Computed values

zinc-blende GaAs (F-43m), Te on As's site next to a vacancy of Ga, charge -1, spin 1/2, about Cs symmetry, nucleus: Te with 3 Ga at 2.63 to 2.65 Å, part of the defect, 3.71 Å from the atom with the most spin / HSE06 (remark: sensitive to the k-mesh; rough, as it's sensitive to the k-mesh; the isotropic part lacks core polarization; in a test radical the isotropic part was over 25% off the all-electron value) / ¹²⁵Te isotropic hyperfine coupling constant A_iso: -1.86 MHz / anisotropic ¹²⁵Te hyperfine constant b (A∥ = a + 2b): -9.22 MHz